First-principles data

## amorphous Al2O3 with 7.2 OH per nm², surface O atom (bonded to H and 2 Al; donating an H bond to O; 2.5 Å below the adsorbate-free surface's top heavy atom) beside intact adsorbed InMe3, coverage 0.90 per nm²
HSE06 ΔSCF on r²SCAN+rVV10 geometries results
remark: its lab check passed, but had no case like this; one small patch, and a learned potential made the glass; the surface is metastable, as it has a lower form; at best metastable, as a reacted form is lower; a bond of the surface opens
core-level O 1s binding energy (from the vacuum level of the adsorbate-free surface, calibrated to one measured line): 537.76 eV
core-level O 1s binding-energy shift (relative to the substrate's own line): 1.77 eV

## pristine am-InGaZnO$_{4}$ surface, surface O atom (bonded to O and 2 Ga; 2.4 Å below the adsorbate-free surface's top heavy atom; one of 2 alike) beside reacted XeF2 (split into Xe (on Zn) and 2 × F (on Ga)), adsorbed at an areal density of 0.86/nm²
PBEsol ΔSCF on r²SCAN+rVV10 geometries results
remark: its lab check passed, but had no case like this; one small patch, and a learned potential made the glass; other products may be lower; less sure, as electrons probably drifted into a level that the hole pulls down
core-level O 1s binding energy (from the vacuum level of the adsorbate-free surface, calibrated to one measured line): 538.28 eV
core-level O 1s binding-energy shift (relative to the substrate's own line): 2.19 eV

## α-cristobalite SiO$_{2}$(101) surface with 4.9 single silanol groups per nm², surface O atom (bonded to H and Si, and to Zr of the adsorbate; level with the adsorbate-free surface's top heavy atom) beside the adsorbed product of the step O-Zr(NMe2)3* + NH3 → O-Zr(NH2)(NMe2)2* + HNMe2 (earlier: Zr(NMe2)4 binds at O-H and loses NMe2 as HNMe2), adsorbed at an areal density of 0.61/nm²
r²SCAN ΔSCF on r²SCAN+rVV10 geometries results
remark: its lab check passed, but had no case like this; the product may have lower forms
core-level O 1s binding energy (from the vacuum level of the adsorbate-free surface, calibrated to one measured line): 538.95 eV
core-level O 1s binding-energy shift (relative to the substrate's own line): 0.97 eV
initial-state part of the O 1s shift (relative to the substrate's own line): 0.81 eV
final-state (screening) part of the O 1s shift (relative to the substrate's own line): 0.16 eV

## amorphous Si$_{3}$N$_{4}$ bearing 4.3 NH$_{2}$ groups and 4.3 NH groups per square nanometer, O atom (in C6O6W; bonded to C; 3.0 Å above the adsorbate-free surface's top heavy atom; one of 4 alike) of reacted W(CO)6 (inserted into a surface Si-N bond), adsorbed at an areal density of 0.86/nm²
PBEsol ΔSCF on r²SCAN+rVV10 geometries results
remark: its lab check passed, but had no case like this; one small patch, and a learned potential made the glass; the surface is metastable, as it has a lower form; other products may be lower
core-level O 1s binding energy (from the vacuum level of the adsorbate-free surface, calibrated to one measured line): 536.90 eV

## Ir(111)-(2×2) with 0.25 ML of O in fcc sites, surface O atom (bonded to Ir, and to C and Al of the adsorbate; 0.9 Å above the adsorbate-free surface's top heavy atom) beside reacted AlMe2(OiPr) (split into C4H10AlO (on Ir and O) and CH3 (on O)), adsorbed at an areal density of 0.98/nm²
r²SCAN ΔSCF on r²SCAN+rVV10 geometries results
remark: its lab check passed, but had no case like this; other products may be lower
core-level O 1s binding energy (from the Fermi level, calibrated to one measured line): 531.10 eV

## Ru(0001) slab with an ordered (2×2) overlayer of O adatoms in threefold hcp positions (¼ monolayer), O atom (in Cl3OW; bonded to W) of reacted WOCl4 (split into Cl3OW (on O and Ru) and Cl (on Ru)), adsorbed at an areal density of 0.99/nm²
r²SCAN ΔSCF on r²SCAN+rVV10 geometries results
remark: its lab check passed, but had no case like this; other products may be lower
core-level O 1s binding energy (from the Fermi level, calibrated to one measured line): 530.07 eV

## SiO2 on the polar faces of 4H-SiC (model 2), mean line of the regular O atoms inside the amorphous SiO2 in a stack
r²SCAN ΔSCF on HSE06 geometries results
remark: one small model of the interface
core-level O 1s binding energy (from the valence band maximum of 4H-SiC, calibrated to one measured line): 531.47 eV

## hydroxylated monoclinic HfO$_{2}$(-111) surface (2.3 terminal OH/nm², 2.3 bridging OH/nm²), surface O atom (bonded to 3 Hf, and to Mo of the adsorbate; 1.1 Å below the adsorbate-free surface's top heavy atom) beside intact adsorbed MoO2Cl2, adsorbed at an areal density of 0.76/nm²
r²SCAN ΔSCF on r²SCAN+rVV10 geometries results
remark: its lab check passed, but had no case like this
core-level O 1s binding energy (from the vacuum level of the adsorbate-free surface, calibrated to one measured line): 535.49 eV
core-level O 1s binding-energy shift (relative to the substrate's own line): 0.28 eV
initial-state part of the O 1s shift (relative to the substrate's own line): 0.42 eV
final-state (screening) part of the O 1s shift (relative to the substrate's own line): -0.14 eV

## clean Mo(110), O atom (bonded to C, and to Mo of the surface) of intact adsorbed W(CO)6, adsorbed at an areal density of 0.89/nm²
PBEsol ΔSCF on r²SCAN+rVV10 geometries results
remark: its lab check passed, but had no case like this; partly dissociated, with a bond stretched by over 18%
core-level O 1s binding energy (from the Fermi level, calibrated to one measured line): 531.16 eV

## monoclinic ZrO$_{2}$(010) sandwiched between TiN(001) electrodes with an excess of 5.5 O atoms/nm², O atom (bonded to 1 H at 1.02 Å, 1 Ti at 2.02 Å and 1 Zr at 2.06 Å; bonded to the added H; 2.0 Å into the monoclinic ZrO2(010) from the electrode's outer plane) at H on O's site (2.0 Å into the monoclinic ZrO2(010) from the electrode's outer plane) in a stack
r²SCAN ΔSCF results
remark: atoms' shifts narrowly missed their lab check; one small model of the interface; includes a wider rearrangement of the stack; atoms move off their sites; the oxide's binding energies are probably too high
core-level O 1s binding energy (from the Fermi level, calibrated to one measured line): 530.97 eV

## bare NiAl(110) surface, O atom (bonded to H and C, and to Al of the surface) of intact adsorbed EtOH, adsorbed at an areal density of 1.08/nm²
r²SCAN ΔSCF on r²SCAN+rVV10 geometries results
remark: its lab check passed, but had no case like this
core-level O 1s binding energy (from the Fermi level, calibrated to one measured line): 533.90 eV

## (0001) face of wurtzite-structure ZnO after hydroxylation, carrying 5.6 OH bridges per nm², surface O atom (bonded to H and 2 Zn; accepting an H bond from O, donating an H bond to O; 0.3 Å above the adsorbate-free surface's top heavy atom) beside reacted acetic acid (split into C2H3O2 (on Zn) and H (on O)), adsorbed at an areal density of 0.92/nm²
r²SCAN ΔSCF on r²SCAN+rVV10 geometries results
remark: the slab has an unscreened polarization field; the slab's own field lowers the top's lines by roughly 0.2 eV against the substrate's; other products may be lower
core-level O 1s binding energy (from the vacuum level of the adsorbate-free surface, calibrated to one measured line): 534.26 eV
core-level O 1s binding-energy shift (relative to the substrate's own line): 0.98 eV
initial-state part of the O 1s shift (relative to the substrate's own line): -0.05 eV

## clean W(110), O atom (bonded to H and C, and to W of the surface; donating an H bond to O) of intact adsorbed acetylacetone (enol), adsorbed at an areal density of 0.88/nm²
PBEsol ΔSCF on r²SCAN+rVV10 geometries results
remark: its lab check passed, but had no case like this
core-level O 1s binding energy (from the Fermi level, calibrated to one measured line): 532.91 eV